DFT results

We ran r²SCAN molecular dynamics on a lattice Si atom given an initial recoil energy in elemental silicon (Fd-3m) (single 24.8 eV recoil along [-1 0.03 0.54] in a 144-atom cell at 0 K, 4-fold Si coordination, launched 40° from the vector to a bonded neighbour, initial line of flight passing 1.1 Å from the Si atom 3.7 Å ahead) and found that its kinetic energy of the primary knock-on atom at 3.47 fs is 23.42 eV, its kinetic energy of the primary knock-on atom at 5.26 fs is 21.74 eV, its kinetic energy of the primary knock-on atom at 8.09 fs is 18.60 eV, its kinetic energy of the primary knock-on atom at 11.15 fs is 16.41 eV, its kinetic energy of the primary knock-on atom at 16.53 fs is 15.26 eV and its kinetic energy of the primary knock-on atom at 24.68 fs is 10.48 eV.
When a lattice C atom given an initial recoil energy in carborundum (P63mc) (4H polytype, PKA on one of the inequivalent sites with 4 Si nearest neighbors, 192-atom supercell at 0 K, recoil along [0.59 -1 0.41 -0.04], 34° from the direction to a bonded neighbor, impact parameter 0.4 Å with the C atom 3.0 Å ahead, single trajectory at a PKA energy of 29.7 eV) is calculated with r²SCAN molecular dynamics, the kinetic energy of the primary knock-on atom at 23.71 fs is 4.21 eV, the kinetic energy of the primary knock-on atom at 36.92 fs is 1.88 eV, the kinetic energy of the primary knock-on atom at 53.53 fs is 0.86 eV, the kinetic energy of the primary knock-on atom at 81.2 fs is 0.84 eV, the kinetic energy of the primary knock-on atom at 122.01 fs is 0.07 eV and the kinetic energy of the primary knock-on atom at 180.84 fs is 0.38 eV.